compound & system & method & remark & NQCC C_Q for Ga-71 [MHz] \\
\hline
amorphous InGaZnO4 & Ga atom (bonded to 4 O; 3.60 Å from the defect) at an O vacancy holding two H (charge +2; as one H on metal and a hydroxyl; the missing O was bonded to 1 In, 1 Ga and 1 Zn; nearest metals Ga at 1.8 Å, In at 2.4 Å, Zn at 2.5 Å, Zn at 3.0 Å and Ga at 3.6 Å) & HSE06 on r²SCAN geometries & such values missed their lab check; a learned potential made the glass & -16.0 \\